Computed values

Compound & Symmetry & Case & Functional & Remark & Result \\
\hline
amorphous HfO$_2$ surface with an F coverage of 6.7 nm⁻² & - & etch step *HfF5 + *O + HF(g) + HF(g) → *HfF5-F + *O-H + HF(g) (HF splitting its H-F bond over HfF5 and O, with a second HF as the proton's relay), at a site where one Hf atom starts bonded to F at 1.89, F at 2.06, F at 2.09, F at 2.15, F at 2.16, O at 1.96 Å, 1.19 nm² cell & RPBE//r²SCAN+rVV10 & not checked against measurements; a better way to the gas may need less; one patch of a glass that a learned potential made; one site of one small amorphous model; the barrier may be largely the molecule's release from another site; the surface is metastable, as it has a lower form & overall barrier (largest rise from any state to a later one, desorption included) 0.59 eV \\
bare (110) face of molybdenum & - & octylphosphonic acid adsorbed, in-plane cell area 1.54 nm² & optB88-vdW//r²SCAN+rVV10 & not checked against measurements; crowded by its periodic images & molecular adsorption energy (negative if bound) -2.28 eV \\
LaNi$_4$B & No. 191 & after r2SCAN structural relaxation & HSE06 + Boltzmann transport with a constant mean free path & not checked against measurements & transverse orbital magnetoresistance Δρ/ρ (averaged over three axes, with field times mean free path at 100 T nm) 2.4 %; transverse orbital magnetoresistance Δρ/ρ (averaged over three axes, with field times mean free path at 1000 T nm) 52 %; longitudinal orbital magnetoresistance Δρ/ρ (averaged over three axes, with field times mean free path at 100 T nm) 1.3 %; longitudinal orbital magnetoresistance Δρ/ρ (averaged over three axes, with field times mean free path at 1000 T nm) 30 % \\
Ir(111) slab with a p(2×2) array of O adatoms in threefold fcc positions (¼ monolayer) & - & surface Ir atom (bonded to O and 9 Ir, and to Si of the adsorbate; 1.1 Å below the adsorbate-free surface's top heavy atom; one of 2 alike) beside reacted trisilylamine (split into H4NSi3 (on Ir and O) and 5 × H (on Ir)), coverage = 0.98/nm2 & r²SCAN+rVV10 & other products may be lower & bond length Ir-O 2.07 Å; shortest bond length Ir-Ir 2.66 Å; longest bond length Ir-Ir 2.85 Å; bond length Ir-Si (to the adsorbate) 2.41 Å \\
substrate-free ZrO$_2$ film with a thickness of 8 cation layers, cut parallel to the (101) plane of the polar Pca21 crystal & - & c as the polar axis, biaxial strain of -3%, OH⁻/H⁺ adsorbed on the positive/negative polar surfaces, 1 each per 35 Å² & LDA on r²SCAN+rVV10 geometries & not checked against measurements; rough, as the bare film leaves this phase & energy change from the bare film (per pair of charges put on the faces, taking up H2O, negative if favorable) -3.477 eV \\
an isolated pair of neutral Al and Rb atoms & - & lowest electronic state found, head-on collision, by centre-of-mass energy & scalar-relativistic CCSD(T) & not checked against measurements & distance of closest approach (at 1 eV) 2.399 Å; distance of closest approach (at 3 eV) 2.079 Å; distance of closest approach (at 10 eV) 1.682 Å; distance of closest approach (at 30 eV) 1.355 Å; distance of closest approach (at 100 eV) 1.014 Å; distance of closest approach (at 300 eV) 0.729 Å \\
a-Si$_3$N$_4$ with an areal density of 4.3 per nm² for NH$_2$ and 4.3 per nm² for NH & - & Hf(NO3)4 adsorbed on a full inhibitor layer of acetylacetone (enol) (bound by Hacac + NH2* → C5H7O2* + NH3; 3.4 per nm²), less one molecule per cell,, in-plane cell area 1.16 nm² & transition-state theory on r²SCAN+rVV10 & not checked against measurements; one patch of a glass that a learned potential made; the slab has a lower form; with estimated vibrations & Arrhenius activation energy of molecular desorption (250 °C) 1.65 eV; log10 of the prefactor of molecular desorption in s⁻¹ (250 °C) 20.5; log10 of the rate constant of molecular desorption in s⁻¹ (150 °C) 0.9; log10 of the rate constant of molecular desorption in s⁻¹ (250 °C) 4.7; log10 of the rate constant of molecular desorption in s⁻¹ (350 °C) 7.2 \\
clean AlN(0001)-2×2 with Al adatoms & - & neutral Ga atom on Al's site, 1.00 nm² cell & r²SCAN+rVV10 & - & change in the cell's outward dipole (with Ga in an adatom's place, from the slab with Ga in the fifth atomic layer) -0.08 e Å; change in the cell's outward dipole (with Ga in the top atomic layer (a site that bears an adatom), from the slab with Ga in the fifth atomic layer) 0.01 e Å; change in the cell's outward dipole (with Ga in the top atomic layer (a threefold site), from the slab with Ga in the fifth atomic layer) 0.01 e Å; change in the cell's outward dipole (with Ga in the third atomic layer, from the slab with Ga in the fifth atomic layer) 0.01 e Å \\
gaseous GeH(CF3) & - & name: hydrido(trifluoromethyl)germanium & ωB97M-V//ωB97X-D3(BJ) & - & Ge 4p share of the extra electron's orbital in the relaxed anion 95 %; root-mean-square radius of the extra electron's orbital in the relaxed anion 1.9 Å \\
amorphous In-Ga-Zn oxide (In:Ga:Zn = 1:1:4) & - & Zn atom (bonded to 4 O at 1.92 to 2.05 Å), defect-free, quenched sample 2 & r²SCAN & such values missed their lab check; a learned potential made the glass & quadrupole coupling C_Q of ⁶⁷Zn -17.9 MHz; field-gradient asymmetry η 0.46 \\
gaseous MoCl4(PMe3)⁻ & - & quartet, anion of: tetrachloro(trimethylphosphine)molybdenum & ωB97X-D3(BJ) & - & shortest Mo-Cl distance (center to ligand) 2.401 Å; longest Mo-Cl distance (center to ligand) 2.414 Å; Mo-P distance 2.379 Å; smallest Cl-Mo-Cl angle 90 degrees; largest Cl-Mo-Cl angle 177 degrees; smallest Cl-Mo-P angle 86 degrees \\
amorphous In-Ga-Zn-O (In:Ga:Zn = 1:2:1) & - & O atom (bonded to 1 In and 2 Ga at 1.85 to 2.09 Å), pristine structure from quench run 4 & HSE06 on r²SCAN geometries & such values missed their lab check; a learned potential made the glass & quadrupole coupling C_Q of ¹⁷O 6.28 MHz \\
HF-adsorbed α-quartz SiO$_2$(0001) (4.9 molecules/nm², initially bare with Si–O–Si termination) & - & removal of one surface atom as SiF4(g), 1.44 nm² slab cell & HSE06//r²SCAN+rVV10 & not checked against measurements; a rebuilt layer, which a real surface needn't reach; an upper bound & removal energy (at the easiest site found, with any ligands taken from the surface) 6.88 eV \\
ordered InAs$_{0.25}$P$_{0.75}$ & No. 215 & $\mathrm{W_{i}}$ center, chemically ordered alloy & r²SCAN+rVV10 & this charge state isn't settled & Bader charge of the W atom (defect charge +4) 0.95 e; Bader charge of the W atom (defect charge +2) 0.69 e; Bader charge of the W atom (defect charge +1) 0.51 e \\
bare Ru(0001) & - & reaction [C4H10O3P]* + MoCl5 → Cl* + [C4H10O3P]MoCl4* at a full inhibitor layer of butylphosphonic acid (bound by BuPO3H2 → PC4H10O3* + ½ H2; 5.7 per nm²), less one molecule per cell,, 1.57 nm² cell, gas at 10 Pa & transition-state theory on r²SCAN+rVV10 & not checked against measurements; each molecule is taken to wait as the bound ion; from a constrained structure, not a true saddle; includes a rearrangement of the surface; the adsorbed precursor is ionized, so this holds only at about one per cell; the reference layer relaxed to a lower form; the top may be a constrained point on the way into the layer; with estimated vibrations & Arrhenius activation energy of the reaction from the adsorbed state (400 °C) 1.07 eV; log10 of the prefactor of the reaction from the adsorbed state in s⁻¹ (400 °C) 12.2; log10 of the rate constant of the reaction from the adsorbed state in s⁻¹ (400 °C) 4.2 \\
a free-standing (11-20) film of 3 cation layers cut from hexagonal (P-3m1) La2O3 & - & indexed on a 3.9 × 3.9 × 6.1 Å cell, bare & HSE06 on r²SCAN+rVV10 geometries & not checked against measurements; the k-mesh can miss a band edge & ionisation energy (mean of both faces) 4.86 eV; electron affinity (mean of both faces) 1.03 eV; calculated band gap (counting any surface states) 3.8 eV \\
HN(CH3)2 adsorbed on Si-terminated ZrSi2(021) (axes c < a < b) & - & - & rev-vdW-DF2 & - & zero-point energy change on adsorption 0.07 eV; net Bader charge on the adsorbate -0.06 e; work function change on adsorption (one adsorbate per 0.92 nm²) -1.33 eV; highest harmonic wavenumber of the adsorbate 3115 cm-1 \\
adsorbate layer of (CH$_3$)$_3$CN on TaSi$_2$(10$\bar{1}$2) with Si termination & - & slab cell with a surface area of 1.53 nm² & r²SCAN+rVV10//rev-vdW-DF2 & not checked against measurements; the surface itself rearranges; may be far too high, as forms that rebuild the surface were set aside & mean formation energy per adsorbate (4.6 per nm², against CH4(g), NH3(g) and H2(g)) 3.15 eV \\
gas-phase dissociative ionization e⁻ + La(tBu)Cl2 → La(tBu)Cl + Cl⁺ + 2 e⁻ & - & - & ωB97M-V//ωB97X-D3(BJ) & not checked against measurements & thermochemical threshold energy at 0 K 18.45 eV \\
one F atom replacing one O atom in amorphous In-Ga oxide (In:Ga atomic ratio 1:2) & - & O site with d(O–Ga) = 1.78 Å and d(O–In) = 2.05, 2.12 Å in the defect-free cell & HSE & a learned potential made the glass; not checked against measurements; one site in one model; includes a lasting rearrangement of the glass & transition level below conduction band (+1/-1) -0.27 eV \\
an isolated pair of neutral He and Mg atoms & - & lowest electronic state found, head-on collision, by centre-of-mass energy & scalar-relativistic CCSD(T) & not checked against measurements & distance of closest approach (at 1 eV) 1.827 Å; distance of closest approach (at 3 eV) 1.355 Å; distance of closest approach (at 10 eV) 1.020 Å; distance of closest approach (at 30 eV) 0.767 Å; distance of closest approach (at 100 eV) 0.4969 Å; distance of closest approach (at 300 eV) 0.2864 Å \\
AlN (wurtzite), La content 33.3% of cation sites & - & (0001) film, -3% epitaxial strain, one Al$_{32}$La$_{16}$N$_{48}$ SQS supercell, single-domain state & GGA-PBEsol & the same calculation in r2SCAN+rVV10 missed its lab check; functionals disagree widely & piezoelectric constant d33,f of a clamped film (along its normal) 2.43 pm/V \\
bare Co(0001) & - & F atom (in F4S; bonded to S; F-S 1.55 Å; one of 2 alike) of reacted SF6 (split into F4S (on Co) and 2 × F (on Co)), coverage 1.19 per nm² & PBEsol ΔSCF on r²SCAN+rVV10 geometries & its lab check passed, but had no case like this; other products may be lower; a charge-transfer final state, so the main line may lie higher & core-level F 1s binding energy (from the Fermi level, calibrated to one measured line) 687.21 eV \\
cleavage of chlorine from surface-bound SiClF, with SiF and Cl both staying adsorbed, on tetragonal MoSi$_2$(112) terminated by silicon & - & - & rev-vdW-DF2 & - & Si-Cl distance in the transition state (breaking bond) 2.33 Å; magnitude of the transition state's imaginary frequency (rigid slab) 54 cm-1; net Bader charge on the adsorbate in the transition state -0.37 e; zero-point correction to the forward barrier -0.02 eV \\
Pca2_1 ZrO$_2$:(Y,Sc) with 6.25% Y and 6.25% Sc on the cation sublattice and 3.12% charge-compensating V_O on the O sublattice & - & 0 GPa, Zr$_{28}$Y$_2$Sc$_2$O$_{62}$ quasirandom supercell, single configuration & r²SCAN & a more distorted form of the stress-free polar phase is lower & mean static permittivity (at fixed strain) 27.0; static permittivity along the long axis a (at fixed strain) 21.8; static permittivity along b (at fixed strain) 26.5; static permittivity along the polar axis c (at fixed strain) 32.7 \\
W_Ga accompanied by added H near the interface of an a-SiO$_2$ layer on a-InGaZnO$_4$ (model #2) & - & distance from interface 1 into the amorphous InGaZnO$_4$: 2.5 Å & HSE & one site in one model; includes a wider rearrangement of the stack; the passivant doesn't stay bonded at the defect; an unsure charge correction; its depth differs with its charge; not checked against measurements & binding energy (positive if bound) relative to a free H atom (charge +3 before and after) 2.67 eV; binding energy (positive if bound) relative to a free H atom (charge +2 before and after) 3.31 eV; binding energy (positive if bound) relative to a free H atom (Fermi level at the VBM of amorphous InGaZnO4) 5.91 eV; binding energy (positive if bound) relative to a free H atom (Fermi level at mid-gap of amorphous InGaZnO4) 4.60 eV; binding energy (positive if bound) relative to a free H atom (Fermi level at the CBM of amorphous InGaZnO4) 3.28 eV \\
pseudomorphic Cu/Pt(111) & - & - & GGA-PBEsol & the same calculation in r2SCAN+rVV10 missed its lab check on wetting & energy per atom to add monolayer 1 from the unstrained bulk metal (negative if it wets) -0.08 eV; energy per atom to add monolayer 2 from the unstrained bulk metal 0.05 eV; energy per atom to add monolayer 3 from the unstrained bulk metal 0.14 eV; change in surface energy from the first monolayer, against the bulk metal -0.18 J/m²; binding energy per atom of the first monolayer against free atoms (positive if bound) 4.15 eV; energy per atom to bury the first monolayer under the substrate's top layer -0.34 eV \\
gas-phase oxidative addition Pt(CH3)2(cod) + Si2H6 → Pt(SiH3)2(CH3)2(cod) & - & cod: 1,5-cyclooctadiene & PBE0-D3(BJ)//ωB97X-D3(BJ) & the same calculation in ωB97M-V missed its lab check on activation energies & activation enthalpy at 298 K (from separated reactants, singlet path) 66.2 kJ/mol \\
gaseous TiO & - & name: titanium monoxide & ωB97M-V//ωB97X-D3(BJ) & - & change in the cation's energy on relaxing from the neutral's geometry -0.05 eV; change in the anion's energy on relaxing from the neutral's geometry -0.03 eV \\
gas-phase reaction Ga(OtBu)3 + H2S → Ga(OtBu)2(SH) + tBuOH & - & - & transition-state theory on ωB97M(2)//PBE0-D3(BJ) & not checked against measurements; the reactants first form a complex; the barrier from the reactants' complex may be much higher & log10 of the rate per molecule in s⁻¹ under 100 Pa of the co-reactant (200 °C) 3.8; log10 of the rate per molecule in s⁻¹ under 100 Pa of the co-reactant (300 °C) 3.5; log10 of the rate per molecule in s⁻¹ under 100 Pa of the co-reactant (400 °C) 3.3 \\
the gas-phase reaction HiPr-amd → CH3CH(CH3)NHC(CH3)N + CH3CHCH3 & - & HiPr-amd: N,N'-diisopropylacetamidine & optB88-vdW//PBE0-D3(BJ) & not checked against measurements & reaction enthalpy at 298 K 307.5 kJ/mol \\
Mn substituting for Ir at the Σ3 (111)[1$\bar{1}$0] symmetric tilt grain boundary in IrAl with the CsCl structure & - & solute concentration at the boundary of 1 atom/0.62 nm² & r²SCAN & not checked against measurements; a lower, rearranged form isn't counted; the fracture surfaces are metastable & Rice-Wang change in the work of separation per solute atom (negative if embrittling) (solute at its most stable site on either fracture surface) -1.32 eV; change in the work of separation per area (solute at its most stable site on either fracture surface) -0.34 J/m²; free-surface segregation energy from a substitutional site in bulk IrAl (negative if bound) (solute at its most stable site on either fracture surface) -1.27 eV \\